Simulation summary

crystal & symmetry & system & theory & result \\
\hline
Ti$_{3}$Y$_{2}$O$_{9}$ & Pnma & Pd dopant on an Y site & the study of a defect (r2SCAN, against HSE06's band edges) & formation energy of the defect with the Fermi level at mid-gap, under growth conditions that favour it 1.58 eV \\
SnMgAsP & I2$_{1}$2$_{1}$2$_{1}$ & Na dopant on a Mg site & the study of a defect (r2SCAN+rVV10, against HSE06's band edges) & formation energy of the defect with the Fermi level at mid-gap, under growth conditions that favour it 1.49 eV \\
ordered Zr$_{0.75}$Ti$_{0.25}$O$_{2}$ & I$\bar{4}$2m & interstitial Cl atom & the study of a defect (r2SCAN, against HSE06's band edges) & formation energy of the defect with the Fermi level at mid-gap, under growth conditions that favour it 5.71 eV; ΔE$_{f}$ of the interstitial (E$_{F}$ at mid-gap, μ of the pure element) 4.51 eV \\
ordered In$_{0.125}$Ga$_{0.875}$Sb & F$\bar{4}$3m & Mg dopant on a Ga site & the study of a defect (r2SCAN+rVV10, against HSE06's band edges) & formation energy of the defect with the Fermi level at mid-gap, under growth conditions that favour it 0.32 eV; ΔH$_{f}$ of the defect at E$_{F}$ = E$_{VBM}$ + E$_{g}$/2 on its energetically preferred site, in its most favorable growth limit 0.32 eV \\
Bi3SbTe6 & P21/m & interstitial Al & the study of a defect (r2SCAN+rVV10, against HSE06's band edges) & formation energy of the defect with the Fermi level at mid-gap, under growth conditions that favour it 0.31 eV; ΔE$_{f}$ of the interstitial (E$_{F}$ at mid-gap, μ of the pure element) -0.71 eV \\
Th$_{3}$AsN$_{3}$ & R3m & C dopant on a N site & the study of a defect (r2SCAN+rVV10, against HSE06's band edges) & formation energy of the defect with the Fermi level at mid-gap, under growth conditions that favour it 0.35 eV \\
MoBi$_{14}$O$_{24}$ & P1 & interstitial C atom & the study of a defect (r2SCAN, against HSE06's band edges) & formation energy of the defect with the Fermi level at mid-gap, under growth conditions that favour it 1.17 eV; ΔE$_{f}$ of the interstitial (E$_{F}$ at mid-gap, μ of the pure element) 0.37 eV \\
Bi$_{2}$GeS$_{4}$ & R$\bar{3}$m & interstitial Zn atom & the study of a defect (r2SCAN+rVV10, against HSE06's band edges) & formation energy of the defect with the Fermi level at mid-gap, under growth conditions that favour it 0.03 eV; ΔE$_{f}$ of the interstitial (E$_{F}$ at mid-gap, μ of the pure element) -1.31 eV \\
M-yttrium orthotantalate & - & interstitial Mg atom & the study of a defect (r2SCAN, against HSE06's band edges, with one trapped carrier's self-interaction removed) & formation energy of the defect with the Fermi level at mid-gap, under growth conditions that favour it -0.01 eV; ΔE$_{f}$ of the interstitial (E$_{F}$ at mid-gap, μ of the pure element) -1.32 eV \\
Bi$_{4}$GeSe$_{7}$ & P$\bar{3}$m1 & interstitial P atom & the study of a defect (r2SCAN+rVV10, against HSE06's band edges) & formation energy of the defect with the Fermi level at mid-gap, under growth conditions that favour it 1.23 eV; ΔE$_{f}$ of the interstitial (E$_{F}$ at mid-gap, μ of the pure element) 1.20 eV \\
ordered Mg$_{0.75}$Cd$_{0.25}$S & P$\bar{4}$3m & Pd dopant on a Mg site & the study of a defect (r2SCAN, against HSE06's band edges) & formation energy of the defect with the Fermi level at mid-gap, under growth conditions that favour it 1.85 eV \\
SrSbSe$_{2}$F & P4/nmm & interstitial P atom & the study of a defect (r2SCAN+rVV10, against HSE06's band edges) & formation energy of the defect with the Fermi level at mid-gap, under growth conditions that favour it 0.54 eV; ΔE$_{f}$ of the interstitial (E$_{F}$ at mid-gap, μ of the pure element) 0.54 eV \\
In3AlAs4 & P-43m & interstitial Mg & the study of a defect (r2SCAN+rVV10, against HSE06's band edges) & formation energy of the defect with the Fermi level at mid-gap, under growth conditions that favour it 0.82 eV; ΔE$_{f}$ of the interstitial (E$_{F}$ at mid-gap, μ of the pure element) 0.00 eV \\
ordered GaSb$_{0.25}$As$_{0.75}$ & P$\bar{4}$3m & interstitial P atom & the study of a defect (r2SCAN+rVV10, against HSE06's band edges) & formation energy of the defect with the Fermi level at mid-gap, under growth conditions that favour it 3.24 eV; ΔE$_{f}$ of the interstitial (E$_{F}$ at mid-gap, μ of the pure element) 2.63 eV \\
ordered Mg$_{0.5}$Cd$_{0.5}$SnAs$_{2}$ & I$\bar{4}$ & Ag dopant on a Cd site & the study of a defect (r2SCAN+rVV10, against HSE06's band edges) & formation energy of the defect with the Fermi level at mid-gap, under growth conditions that favour it 0.74 eV; ΔH$_{f}$ of the defect at E$_{F}$ = E$_{VBM}$ + E$_{g}$/2 on its energetically preferred site, in its most favorable growth limit 0.74 eV \\
ordered Mg$_{0.4}$Cd$_{0.6}$Se & I$\bar{4}$m2 & As dopant on a Se site & the study of a defect (r2SCAN+rVV10, against HSE06's band edges, with one trapped carrier's self-interaction removed) & formation energy of the defect with the Fermi level at mid-gap, under growth conditions that favour it 0.93 eV \\
Sc$_{3}$YO$_{6}$ & P2$_{1}$/m & O interstitial & the study of a defect (r2SCAN, against HSE06's band edges) & formation energy of the defect with the Fermi level at mid-gap, under growth conditions that favour it 2.71 eV; ΔE$_{f}$ of the interstitial (E$_{F}$ at mid-gap, μ of the pure element) 1.61 eV \\
Zn2Si2SbAs3 & C2 & Al on Si's site & the study of a defect (r2SCAN, against HSE06's band edges) & formation energy of the defect with the Fermi level at mid-gap, under growth conditions that favour it -0.06 eV; ΔH$_{f}$ of the defect at E$_{F}$ = E$_{VBM}$ + E$_{g}$/2 on its energetically preferred site, in its most favorable growth limit -0.06 eV \\
Sn$_{2}$BeMgP$_{4}$ & I$\bar{4}$ & Ti dopant on a Sn site & the study of a defect (r2SCAN, against HSE06's band edges) & formation energy of the defect with the Fermi level at mid-gap, under growth conditions that favour it 1.58 eV; ΔH$_{f}$ of the defect at E$_{F}$ = E$_{VBM}$ + E$_{g}$/2 on its energetically preferred site, in its most favorable growth limit 1.58 eV \\
Ga7AlAs8 & F-43m & Ni on Ga's site & the study of a defect (r2SCAN, against HSE06's band edges) & formation energy of the defect with the Fermi level at mid-gap, under growth conditions that favour it 1.13 eV; ΔH$_{f}$ of the defect at E$_{F}$ = E$_{VBM}$ + E$_{g}$/2 on its energetically preferred site, in its most favorable growth limit 1.13 eV \\
Ga7AlP8 & F-43m & Be on Ga's site & the study of a defect (r2SCAN, against HSE06's band edges) & formation energy of the defect with the Fermi level at mid-gap, under growth conditions that favour it -0.09 eV \\
calciotantite (Ta$_{4}$CaO$_{11}$) & - & Mo dopant on a Ta site & the study of a defect (r2SCAN, against HSE06's band edges) & formation energy of the defect with the Fermi level at mid-gap, under growth conditions that favour it 0.08 eV \\
LuGG garnet & - & interstitial Cu atom & the study of a defect (r2SCAN, against HSE06's band edges) & formation energy of the defect with the Fermi level at mid-gap, under growth conditions that favour it 3.19 eV; interstitial incorporation energy of copper from its elemental phase, with the Fermi level at the centre of the band gap 3.19 eV \\
ordered Mg$_{0.5}$Zn$_{0.5}$SnAs$_{2}$ & I$\bar{4}$ & Ag dopant on a Zn site & the study of a defect (r2SCAN+rVV10, against HSE06's band edges) & formation energy of the defect with the Fermi level at mid-gap, under growth conditions that favour it 0.69 eV \\